HSEsol gives Pb substituting for Cd (site 1 of 3) in Cd4S3Se (Pmn21) (1 in 16) a calculated max. energy gap near EF of 1.597 eV and a calculated E_LUMO − E_HOMO of 1.597 eV. HSE06 gives a Ga dopant on a Se site (Ga_Se) (site 2 of 2) in Sc2BaSe4O12 (No. 2) (1 in every 8 substituted) a calculated max. energy gap near EF of 4.552 eV, a calculated E_LUMO − E_HOMO of 1.177 eV, a net magnetic moment of the simulation cell (spin only) of 1 μB and a max. atomic spin moment ms of 0.222 μB. HSE06 gives the neutral S vacancy (V_S) (next to 3 Cd and 1 Zn) in ordered Cd0.75Zn0.25S0.75Se0.25 (No. 38) (32-atom host supercell) a calculated max. energy gap near EF of 2.323 eV and a calculated E_LUMO − E_HOMO of 2.323 eV. Experiment gives PtS2 (P-3m1) a band gap of 0.95 eV (layer-type structure). HSE06+D3(BJ) gives 1T-PtS2 (remark: doubtful: it relaxed to a cell whose proportions differ from the given one's by over 8%) a calculated max. energy gap near EF of 0.606 eV and a calculated E_LUMO − E_HOMO of 0.606 eV.